Computed values

GGA-PBE run on Sr2HfTiO6 (strontium hafnium titanium oxide) (#87), (100) slab, 5.6 Å film (remark: doubtful: it includes the strain energy of another functional's geometry) finished: surface formation energy = 0.96 J/m2
GGA-PBE run on Ir-Co-Al compound IrCo2Al (#71), (010) slab, 4.1 Å film (remark: doubtful: it includes the strain energy of another functional's geometry) finished: surface formation energy = 1.88 J/m2
GGA-PBE run on HfTiGeSi3 (C2), (100) surface, 4.3 Å film (remark: doubtful: it includes the strain energy of another functional's geometry) finished: surface formation energy = 1.45 J/m2
GGA-PBE run on ordered Ta0.5Nb0.5C (#187), (11-20) slab, 5.6 Å film finished: surface formation energy = 2.07 J/m2
GGA-PBEsol run on hcp Cu (#194), (0001) slab, 10.3 Å film finished: surface formation energy = 1.63 J/m2; vs measured: Cu (Fm-3m): mean surface energy 1.65 J/m² (solid-vapor)
GGA-PBE run on HfO2 (Pca21), (010) surface, 15.2 Å film finished: surface formation energy = 1.80 J/m2
GGA-PBE run on HfSiO (#129), (100) slab, 4.9 Å film finished: surface formation energy = 1.38 J/m2
PET-OMat-S (machine-learned potential) run on orthorhombic PtSi (Pnma), (001) surface, 8.9 Å film finished: surface formation energy = 1.37 J/m2